Calculated properties

* bare Ge(111), with adatoms and rest atoms (2×2), etch step CH3Cl(g) → CH3 (on 1 Ge) + Cl (on 1 Ge) (CH3Cl breaking its C-Cl bond), 1.66 nm² supercell: HSE06-D3(BJ)//r2SCAN+rVV10 (remark: its k-points omit Γ, so the gap may be too wide) theoretical pre-reaction bandgap of the thin slab with surface states 0.86 eV, E_HOMO − E_vac of the slab before reaction -4.87 eV, vacuum-referenced lowest unoccupied eigenvalue of the slab prior to the step -4.01 eV, theoretical thin-slab bandgap (transition state, surface states included) 0.84 eV, theoretical HOMO–LUMO gap of the thin slab with the reaction products adsorbed, including surface states 0.80 eV
* amorphous HfO2 with 6.7 OH per nm², reaction O-TiCl3* + H2O → O-TiCl2(OH)* + HCl (co-reactant's ligand exchange; following O-H* + TiCl4 → O-TiCl3* + HCl; the grafted Ti is bonded to one O and one OH of the surface), 1.19 nm² cell: HSE06-D3(BJ)//r2SCAN+rVV10 (remark: one patch of a glass that a learned potential made) theoretical pre-reaction bandgap of the thin slab with surface states included 3.99 eV, E_HOMO − E_vac of the slab before the reaction step -7.65 eV, lowest unoccupied eigenvalue of the slab prior to the step (E_vac = 0) -3.66 eV, theoretical E_LUMO − E_HOMO of the thin slab after the step (surface states counted, any volatile product removed) 4.05 eV, top of the slab's occupied states referenced to vacuum after the step once any gaseous product has left -7.47 eV, position of the reacted slab's lowest empty electronic state relative to E_vac after release of any product gas -3.42 eV
* silicon (100) surface in the 2×1 reconstruction with one chlorine atom at each end of every dimer, etch step (*Si)2(*SiCl)SiCl + ClF3(g) → (*Si)2SiClF + *SiCl(ClF2) (ClF3 breaking the Si-Si dimer bond), 1.18 nm² supercell: r2SCAN+rVV10 (remark: its k-points omit Γ, so the gap may be too wide) theoretical pre-reaction bandgap of the thin slab with surface states 1.51 eV, theoretical post-step slab gap (thin slab, incl. surface states, free of gaseous products) 1.51 eV
* otherwise hydrogen-covered diamond (110) surface, reaction CH3* → CH2* + H* (decomposition of an adsorbed fragment; the group's H moves to a surface C atom that is bonded to its site) at two bonded surface atoms (C-CH3 and bare C), 1.07 nm² surface cell: HSE06-D3(BJ)//r2SCAN+rVV10 (remark: its k-points omit Γ, so the gap may be too wide) theoretical pre-reaction bandgap of the thin slab with surface states included 3.06 eV, E_HOMO − E_vac of the slab before the reaction step -3.99 eV, lowest unoccupied eigenvalue of the slab prior to the step (E_vac = 0) -0.93 eV, theoretical electronic gap of the thin slab model with its surface states in the TS structure 2.65 eV, theoretical HOMO–LUMO gap of the thin slab with adsorbed reaction products (including surface states) 3.16 eV
* α-cristobalite SiO2(101) with 4.9 single silanols per nm², reaction O-Ta(OEt)4* + H2O → O-Ta(OH)(OEt)3* + EtOH (co-reactant's ligand exchange; following O-H* + Ta(OEt)5 → O-Ta(OEt)4* + EtOH; the grafted Ta is bonded to one O and one OH of the surface), 1.63 nm² cell: r2SCAN+rVV10 theoretical pre-reaction bandgap of the thin slab with surface states included 5.05 eV, theoretical electronic gap of the thin slab model with its surface states in the TS structure 5.23 eV, theoretical E_LUMO − E_HOMO of the thin slab after the step (surface states counted, any volatile product removed) 5.21 eV
* Si0.5Ge0.5(100)-(2×1), with one H on each dimer atom, etch step (*Ge)(*GeH)(*Si)SiH + F2(g) → (*Ge)(*GeH)SiHF + *SiF (F2 breaking the Si-Si back bond), at the Si that starts bonded to H at 1.49, Si at 2.36, Ge at 2.40 and Ge at 2.45 Å, whose 2.36 Å bond breaks, 1.22 nm² cell: HSE06-D3(BJ)//r2SCAN+rVV10 (remark: its k-points omit Γ, so the gap may be too wide; one random arrangement of the alloy) theoretical pre-reaction bandgap of the thin slab with surface states 2.07 eV, E_HOMO − E_vac of the slab before reaction -5.26 eV, vacuum-referenced lowest unoccupied eigenvalue of the slab prior to the step -3.19 eV, theoretical post-step slab gap (thin slab, incl. surface states, free of gaseous products) 2.15 eV, position of the slab's highest occupied electronic level after the step and loss of any gaseous product (vacuum level set to zero) -5.56 eV, bottom of the slab's unoccupied states relative to vacuum at the end of the step, with any evolved gas removed -3.41 eV
* β-Si3N4(0001) functionalized with 6.0 NH2 and 6.0 NH per square nanometer, reaction N-SiH2(NEt2)* + NH2 → N-SiH2(NEtCHMe)* + NH3 (hydrogen abstraction by a radical; following N-H* + SiH2(NEt2)2 → N-SiH2(NEt2)* + HNEt2; the grafted Si is bonded to one NH of the surface), 1.50 nm² surface cell: HSE06-D3(BJ)//r2SCAN+rVV10 theoretical pre-reaction bandgap of the thin slab with surface states included 4.20 eV, E_HOMO − E_vac of the slab before the reaction step -4.97 eV, lowest unoccupied eigenvalue of the slab prior to the step (E_vac = 0) -0.77 eV, theoretical electronic gap of the thin slab model with its surface states in the TS structure 2.43 eV, theoretical E_LUMO − E_HOMO of the thin slab after the step (surface states counted, any volatile product removed) 2.75 eV, top of the slab's occupied states referenced to vacuum after the step once any gaseous product has left -3.66 eV
* bare (110)-oriented In0.5Ga0.5As substrate, etch step *Ga + *AsH2 + HCl(g) → *Ga-Cl + AsH3(g) (HCl turning AsH2 into AsH3, with its Cl going to Ga; once the site has reacted with 2 HCl), 1.46 nm² supercell: r2SCAN+rVV10 (remark: its k-points omit Γ, so the gap may be too wide; the alloy is an ordered stand-in) theoretical pre-reaction bandgap of the thin slab with surface states 1.61 eV, theoretical thin-slab bandgap (transition state, surface states included) 1.51 eV, theoretical post-step slab gap (thin slab, incl. surface states, free of gaseous products) 1.65 eV
* H-covered AlN(000-1), reaction AlCH3(g) → AlCH3* (adsorption of a growth species), H on three top atoms in four, 1.00 nm² cell: HSE06-D3(BJ)//r2SCAN+rVV10 (remark: includes a rearrangement of the surface; its k-points omit Γ, so the gap may be too wide) theoretical gap between the highest occupied and lowest unoccupied levels of the slab with the molecule adsorbed 2.24 eV, post-adsorption slab HOMO vs. E_vac -4.11 eV, E_LUMO − E_vac of the slab with the molecule adsorbed -1.87 eV
* bixbyite In2O3(111) hydroxylated with 3.4 bridging OH nm⁻², etch step *In + *OH + HF(g) + NH3(g) → *In-F + H2O(g) + NH3(g) (HF turning OH into H2O, with NH3 as the proton's relay), 1.78 nm² supercell: HSE06-D3(BJ)//r2SCAN+rVV10 theoretical pre-reaction bandgap of the thin slab with surface states 2.70 eV, E_HOMO − E_vac of the slab before reaction -6.47 eV, vacuum-referenced lowest unoccupied eigenvalue of the slab prior to the step -3.77 eV, theoretical post-step slab gap (thin slab, incl. surface states, free of gaseous products) 2.66 eV, position of the slab's highest occupied electronic level after the step and loss of any gaseous product (vacuum level set to zero) -6.56 eV, bottom of the slab's unoccupied states relative to vacuum at the end of the step, with any evolved gas removed -3.90 eV